First-principles data

[RPBE//r2SCAN+rVV10] bare Cu(110), tricarbonyl(trimethylenemethane)ruthenium adsorbed, 1.08 nm² cell (remark: not checked against measurements; the adsorbed molecule has a nearly broken bond): non-dissociative adsorption energy (negative if bound) = -0.08 eV
[rev-vdW-DF2//r2SCAN+rVV10] bare Ru(0001), (2,4-dimethylpentadienyl)(ethylcyclopentadienyl)ruthenium adsorbed on a full inhibitor layer of ethanol (bound by EtOH → C2H5O* + ½ H2; 5.7 per nm²), less one molecule per cell,, 1.57 nm² cell (remark: not checked against measurements): non-dissociative adsorption energy (negative if bound) = -0.53 eV
[r2SCAN+rVV10] bare Mo(110), Mo(CO)6 adsorbed on a full inhibitor layer of diethyl sulfide (bound by Et2S → C2H5S* + C2H5*; 2.6 per nm²), less one molecule per cell,, 1.54 nm² cell (remark: not checked against measurements; the adsorbed molecule has taken so much charge that it has all but reacted; the inhibitors move aside, over an unknown barrier; the reference layer relaxed to a lower form): non-dissociative adsorption energy (negative if bound) = -4.14 eV
[rev-vdW-DF2//r2SCAN+rVV10] distorted bare cubic TaN(100) surface, MoCl5 adsorbed, cell footprint 1.54 nm² (remark: not checked against measurements; a structure isn't fully relaxed; includes a rearrangement of the surface; its electronic state is in doubt; the ideal slab's distortion is peculiar to this cell): non-dissociative adsorption energy (negative if bound) = -7.06 eV
[optB88-vdW//r2SCAN+rVV10] a-SiO2 with 4.1 F/nm², bis(cyclopentadienyl)ruthenium adsorbed, cell footprint 1.45 nm² (remark: not checked against measurements; one patch of a glass that a learned potential made; the slab has a lower form): non-dissociative adsorption energy (negative if bound) = -0.81 eV
[r2SCAN+rVV10] amorphous HfO2 with 6.7 OH per nm², HfCl4 adsorbed on a full inhibitor layer of 1,2-ethanedithiol (bound by ethanedithiol + OH* → C2H5S2* + H2O; 3.3 per nm²), 1.19 nm² cell (remark: not checked against measurements; one patch of a glass that a learned potential made): non-dissociative adsorption energy (negative if bound) = -1.14 eV
[rev-vdW-DF2//r2SCAN+rVV10] bare TiSi2(001) in the C54 phase, HfCl4 adsorbed on a full inhibitor layer of pyridine (bound by pyridine → C5H4N* + H*; 3.8 per nm²), less one molecule per cell,, cell footprint 1.57 nm² (remark: not checked against measurements; includes a rearrangement of the surface; the slab has a lower form): non-dissociative adsorption energy (negative if bound) = -2.00 eV
[optB88-vdW//r2SCAN+rVV10] hydroxylated wurtzite ZnO(0001), with 5.6 bridging OH per nm², tricarbonyl(2,3-dimethylbutadiene)ruthenium adsorbed, 1.08 nm² cell (remark: not checked against measurements; a lower, reacted state exists; the polar slab has an unscreened field): non-dissociative adsorption energy (negative if bound) = -0.86 eV
[r2SCAN+rVV10] bare W(110) surface, (cyclopentadienyl)tris(dimethylamido)hafnium adsorbed on a full inhibitor layer of hexanethiol (bound by HexSH → C6H13S* + ½ H2; 6.1 per nm²), cell footprint 1.48 nm² (remark: not checked against measurements): non-dissociative adsorption energy (negative if bound) = -0.59 eV
[rev-vdW-DF2//r2SCAN+rVV10] bare TiN(100), tricarbonyl(trimethylenemethane)ruthenium adsorbed on a full inhibitor layer of 2,2,6,6-tetramethyl-3,5-heptanedione (enol) (bound by Hthd → C11H19O2* + ½ H2; 1.7 per nm²), 1.78 nm² cell (remark: not checked against measurements): non-dissociative adsorption energy (negative if bound) = -0.37 eV
[optB88-vdW//r2SCAN+rVV10] bare Co(0001) surface, tetrakis(dimethylamido)hafnium adsorbed on a full inhibitor layer of butanal (bound by butanal → C4H7O* + ½ H2; 6.1 per nm²), less one molecule per cell,, cell footprint 1.47 nm² (remark: not checked against measurements; the reference layer relaxed to a lower form): non-dissociative adsorption energy (negative if bound) = -0.85 eV
[optB88-vdW//r2SCAN+rVV10] wurtzite CoO(0001) with 5.7 bridging OH per nm² (a model of cobalt's native oxide), tricarbonyl(trimethylenemethane)ruthenium adsorbed on a full inhibitor layer of (dimethylamino)trimethylsilane (bound by SiMe3(NMe2) + H* → SiC3H9* + C2H7N; 2.8 per nm²), 1.40 nm² cell (remark: not checked against measurements; this method nearly closes the oxide's gap): non-dissociative adsorption energy (negative if bound) = -0.50 eV